Computed values

| Crystal | Case | Theory | Remark | Isotropic hyperfine coupling constant a<sub>iso</sub> for ruthenium-101 [MHz] | b(¹⁰¹Ru) [A∥ = a + 2b] [MHz] |
|---|---|---|---|---|---|
| AlN | Ru atom occupying an Al lattice site, charge +2, spin 1/2, about Cs symmetry, nucleus: Ru with 4 N at 1.86 to 1.96 Å, part of the defect and with the most spin | HSE06 | transition-metal guests' couplings missed their lab check; the orbital term is left out, and may be large | 56.9 | -29.9 |